Ni_5 cluster adsorbed on a freestanding MoS2 monolayer with a top-side S vacancy concentration of 1/16, lowest-energy geometry found, no chemical reaction with the support; rev-vdW-DF2 (remark: the same calculation in r2SCAN+rVV10 missed its lab check; each separated part has a vacancy of its own; rests on an intact structure that is metastable against reacting with the surface); energy per atom to break the cluster up completely into isolated adatoms on the surface: -0.61 eV; adatom detachment energy (one atom, final state an isolated adatom): -0.78 eV; fragmentation energy into adsorbed clusters of 3 and 2 atoms: -0.71 eV
Au_6/θ-TaN(0001)-Ta (clean surface, Ta-terminated), lowest-energy geometry found, no chemical reaction with the support; r2SCAN+rVV10 (remark: this method missed its lab check; a larger cell may hold a lower, longer shape; the program warned about an electronic state; the slab's magnetism may be an artefact); energy per atom to break the cluster up completely into isolated adatoms on the surface: -0.05 eV; adatom detachment energy (one atom, final state an isolated adatom): -0.03 eV; E_f/atom, referenced to the bulk metal: -0.86 eV; E_bind per atom, free-atom reference (positive = stable): 4.68 eV; fragmentation energy into adsorbed clusters of 4 and 2 atoms: 0.01 eV; fragmentation energy into adsorbed clusters of 3 and 3 atoms: -0.04 eV
6-atom zinc cluster on the (111) surface of silicon, each top Si atom capped by one H, lowest-energy geometry found, no chemical reaction with the support; DFT (PBEsol) (remark: the same calculation in r2SCAN+rVV10 missed its lab check; a larger cell may hold a lower, longer shape; rests on an intact structure that is metastable against reacting with the surface); energy per atom to break the cluster up completely into isolated adatoms on the surface: 0.41 eV; adatom detachment energy (one atom, final state an isolated adatom): 0.64 eV; E_f/atom, referenced to the bulk metal: 1.10 eV; E_bind per atom, free-atom reference (positive = stable): 0.48 eV; fragmentation energy into adsorbed clusters of 4 and 2 atoms: 0.80 eV; fragmentation energy into adsorbed clusters of 3 and 3 atoms: 0.95 eV
Mo_3 cluster on hydroxylated α-Al2O3(0001) with 15.3 bridging OH groups per nm², lowest-energy geometry found, no chemical reaction with the support; DFT (PBEsol) (remark: the same calculation in r2SCAN+rVV10 missed its lab check; rests on an intact structure that is metastable against reacting with the surface); energy per atom to break the cluster up completely into isolated adatoms on the surface: 2.76 eV; adatom detachment energy (one atom, final state an isolated adatom): 3.31 eV
a 2-atom Al cluster on α-cristobalite SiO2(101) with 4.9 F per nm², lowest form found, unreacted with the surface; HSE06+D3(BJ)//r2SCAN+rVV10 (remark: the same calculation in r2SCAN+rVV10 missed its lab check; rests on an intact structure that is metastable against reacting with the surface); energy per atom to break the cluster up completely into isolated adatoms on the surface: 0.68 eV; adatom detachment energy (one atom, final state an isolated adatom): 1.36 eV; E_bind per atom, free-atom reference (positive = stable): 1.04 eV
5-atom Ag cluster on TiN(111) terminated by a complete NH layer at the positions of the next N layer, lowest-energy geometry found, no chemical reaction with the support; DFT (PBEsol) (remark: the same calculation in r2SCAN+rVV10 missed its lab check; a larger cell may hold a lower, longer shape; an idealized termination); energy per atom to break the cluster up completely into isolated adatoms on the surface: 1.01 eV; adatom detachment energy (one atom, final state an isolated adatom): 1.35 eV; E_f/atom, referenced to the bulk metal: 1.37 eV; E_bind per atom, free-atom reference (positive = stable): 1.72 eV; fragmentation energy into adsorbed clusters of 3 and 2 atoms: 1.18 eV
a 2-atom Ag cluster on Ru(0001), lowest form found, unreacted with the surface; RPBE (remark: the same calculation in r2SCAN+rVV10 missed its lab check); energy per atom to break the cluster up completely into isolated adatoms on the surface: 0.01 eV; adatom detachment energy (one atom, final state an isolated adatom): 0.03 eV; E_f/atom, referenced to the bulk metal: -0.14 eV; E_bind per atom, free-atom reference (positive = stable): 2.16 eV
cluster of 6 In atoms on a WSe2 monolayer, lowest-energy geometry found, no chemical reaction with the support; DFT (PBEsol) (remark: the same calculation in r2SCAN+rVV10 missed its lab check); energy per atom to break the cluster up completely into isolated adatoms on the surface: 0.90 eV; E_bind per atom, free-atom reference (positive = stable): 1.88 eV; fragmentation energy into adsorbed clusters of 4 and 2 atoms: 1.79 eV; fragmentation energy into adsorbed clusters of 3 and 3 atoms: 2.45 eV
Ru_6 cluster adsorbed on Cu(111), lowest-energy geometry found, no chemical reaction with the support; DFT (PBEsol) (remark: the same calculation in r2SCAN+rVV10 missed its lab check); energy per atom to break the cluster up completely into isolated adatoms on the surface: 2.00 eV; adatom detachment energy (one atom, final state an isolated adatom): 2.93 eV; E_f/atom, referenced to the bulk metal: 1.90 eV; E_bind per atom, free-atom reference (positive = stable): 5.86 eV; fragmentation energy into adsorbed clusters of 4 and 2 atoms: 2.53 eV; fragmentation energy into adsorbed clusters of 3 and 3 atoms: 3.30 eV
Pt_2 cluster adsorbed on W(110), lowest-energy geometry found, no chemical reaction with the support; RPBE (remark: the same calculation in r2SCAN+rVV10 missed its lab check); energy per atom to break the cluster up completely into isolated adatoms on the surface: -0.01 eV; adatom detachment energy (one atom, final state an isolated adatom): -0.03 eV; E_f/atom, referenced to the bulk metal: -1.04 eV; E_bind per atom, free-atom reference (positive = stable): 5.87 eV
cluster of 6 Rh atoms on a MoTe2 monolayer, lowest-energy geometry found, no chemical reaction with the support; HSE06+D3(BJ)//r2SCAN+rVV10 (remark: the same calculation in r2SCAN+rVV10 missed its lab check; rests on an intact structure that is metastable against reacting with the surface); energy per atom to break the cluster up completely into isolated adatoms on the surface: 0.56 eV; E_bind per atom, free-atom reference (positive = stable): 3.44 eV; fragmentation energy into adsorbed clusters of 4 and 2 atoms: -0.05 eV